PbDy2S4 in Pnma was studied in HSE06, where its heat of formation equals -1.81 eV atom⁻¹.

defect chalcopyrite ZnGa2Te4 was studied in r²SCAN, where its hydrostatic piezoelectric strain constant equals 0.0 pC/N, its maximum shear piezoelectric coefficient equals 1.9 pC/N and its highest piezoelectric coupling k² for thickness-shear vibration equals 0.1 %.

Within AMSET without the carriers' screening of phonons (r2SCAN's bands fitted to HSE06's, with spin-orbit coupling), AgCdGaTe3 in Cc (temperature: 600, bands: hse06, carriers: electrons, doping: 19) is found to have an n-type carrier mobility at 600 K computed with AMSET of 421 cm2/V·s, an AMSET-calculated n-type mobility at 600 K along the axis with the second-highest mobility of 438 cm2/V·s, a relative contribution of polar optical phonons to electron scattering in the pure crystal at 600 K of 93 %, an intrinsic electron–polar-phonon scattering rate at 600 K of 33.7 per ps, an electron mobility at n = 10¹⁹ cm⁻³ and 600 K (AMSET) of 229 cm2/V·s and an electrical conductivity at an electron concentration of 10¹⁹ cm⁻³ and 600 K (AMSET) of 368 S/cm.

Within r2SCAN+U, CaMnSiO4 in Pnma is found to have a highest magnetic moment on any atom of 4.26 μ_B, a saturation magnetic polarisation Js of 0.00 T and an E(lowest non-FM order) − E(FM) of -4 meV per magnetic atom.

PmHCl2 in R3m was studied in HSE06 (remark: 4f levels left out), where its theoretical band gap equals 5.31 eV.

The (100) surface of ZnSc2O4 in C2/m was studied in r²SCAN, where its VBM depth below vacuum equals 7.06 eV.

Within HSEsol, MgCd4Te5 in I-4m2 (remark: without LO-TO splitting) is found to have a highest optical phonon frequency at Γ of 274 cm-1.

Tb7Cu2Te2 in Imm2 was studied in HSE06 (remark: 4f moments left out; the magnetic order is undecided), where its net magnetic moment μ equals 0.14 μB per atom.

Within r2SCAN's bands fitted to HSE06's (with spin-orbit coupling), ScAlCO in R-3m (temperature: 600, bands: hse06, carriers: electrons, doping: 19) is found to have a bandgap of the input band structure (HSE06 with SOC) of 1.18 eV.

Within r²SCAN, Mg2AsN3 in Cmc21 is found to have a largest eigenvalue of κ_lat (r2SCAN, phonon BTE, T = 300 K) of 49.04 W/(m·K).

Within HSE06, Ca3MoO6 in R-3 is found to have a static dielectric constant κ of 16.8.

A (2-1-19) slab of Y8ZrN6 in R-3 was studied in r²SCAN, where its surface energy σ equals 1.20 J/m2.

NaInTe2 in I-42d was studied in r2SCAN+rVV10, where its B0 equals 20 GPa.

Within r²SCAN, a (011) slab of RbSr2BiO5 in Immm is found to have a VBM depth below vacuum of 3.91 eV.

HAsO2 in Pna21 was studied in DD-r2SCANH with spin-orbit coupling, where its theoretical band gap equals 6.44 eV.

SnV2O6 in P-31m was studied in r2SCAN+DMFT at 600 K with no U on the anions, paramagnetic, from the conductivity under 0.5 eV, where its DMFT plasma energy from the partial conductivity sum rule with a cutoff of 0.5 eV equals 2.60 eV.

Within the Boltzmann equation for a metal (on r2SCAN's electron-phonon coupling, with PBEsol's spin-orbit correction), NiIrP in Pnma (spin-orbit: if heavy) is found to have a phonon-limited electrical resistivity at 300 K (r2SCAN, including any spin-orbit correction) of 47.07 uOhm cm, a phonon-limited resistivity at 300 K along the most conductive direction (r2SCAN, with any spin-orbit correction) of 40.02 uOhm cm, a r2SCAN electrical resistivity anisotropy ratio (max/min, including any SOC correction) of 1.73, a conduction-electron mean free path at 300 K calculated with r2SCAN plus any correction for spin-orbit interaction of 5.9 nm, an electron mean free time in the Drude model at 300 K of 14.7 fs and a r2SCAN square-wire resistivity ρ (w = 8 nm, T = 300 K, any SOC correction included) of 63.0 uOhm cm.

Within HSE06, arsenopyrite-type RuAsS is found to have a theoretical smallest direct gap of 1.94 eV.

Within r²SCAN, the (11-1) surface of Zr5N2 in C2/c is found to have a WF of 3.19 eV.

Within r2SCAN+rVV10, SrGe2 in Pnma is found to have a mass per unit volume of 4.85 g/cm3, an energy above the convex hull of competing phases of 24 meV per atom and a cohesive energy Ec of 3.93 eV atom⁻¹.

orthorhombic Ba2SiO4 in Pnma was studied in r²SCAN, where its heat of formation equals -3.26 eV atom⁻¹. As measured, Ba2SiO4 (Pnma) has a formation enthalpy of -549.03 kcal/mol (298 K).

Within Boltzmann equation in the hybrid HSE06, BeTe in F-43m is found to have a wave-like tunneling fraction of κL at 300 K from the Boltzmann transport equation with HSE06 of 0.00 %, a ratio of maximum to minimum directional lattice thermal conductivity at 300 K from the Boltzmann transport equation with HSE06 of 1.00, a phonon thermal conductivity κph in the direction where it is lowest, from the Boltzmann equation with HSE06 at 300 K of 87.15 W/(m·K), a mean frequency-normalised phonon linewidth at 300 K from HSE06 Boltzmann transport of 0.20 % and an average lattice thermal conductivity at 300 K (HSE06) of 87.1 W/(m·K).

Within r²SCAN, Sc3Fe2Si3 in Cmcm is found to have a net magnetic moment μ of 0.00 μB per atom.

Al5As3Se3 in Pmm2 was studied in HSE06, where its κL along the highest-κL direction (BTE, HSE06, 300 K) equals 23.23 W/(m·K).

Within Boltzmann equation in r2SCAN, Ca2ZnO3 in Cmc21 is found to have a wave-like tunneling fraction of the lattice thermal conductivity at 300 K from the Boltzmann transport equation with r2SCAN of 3.22 %, a r2SCAN anisotropy ratio (max/min) of the lattice thermal conductivity κL at 300 K of 2.28, a κ_lat along the lowest-conductivity axis (T = 300 K, r²SCAN) of 7.70 W/(m·K), a mean phonon Γ/ω (r2SCAN, 300 K) of 2.1 % and an average lattice thermal conductivity at 300 K from the Boltzmann transport equation with r2SCAN of 11.33 W/(m·K).

Sr4Ga2O7 in P21/c was studied in r²SCAN, where its volume equals 15.4 Å3/atom.

Within GGA-PBEsol, LiZr3In4 in P4/mmm is found to have a heat of formation of -0.38 eV atom⁻¹.

Bi4MgO9 in P2/c was studied in Boltzmann equation in r2SCAN, where its average relative linewidth ⟨Γ/ω⟩ at 300 K from the r2SCAN phonon Boltzmann equation equals 10.28 %.

Within r2SCAN with the gap of HSE06, with independent particles, Ba2CaC6O6N6 in R-3 is found to have a k_film(193 nm) of 0.91 and an index of refraction of the film at 193 nm of 2.74.

Within r²SCAN, AcPt2In4 in Pnma is found to have a heat of formation of -0.76 eV atom⁻¹.

Within r2SCAN, with independent particles, Ti2In2N in R-3m is found to have a k_film(193 nm) of 2.04, an index of refraction of the film at 193 nm of 1.19 and a film thickness required to reach an optical density of 3 at 193 nm of 54 nm.

Within r2SCAN with the gap of HSE06, with independent particles, LaAuO3 in P21/c is found to have a largest principal refractive index at 532 nm of 2.46.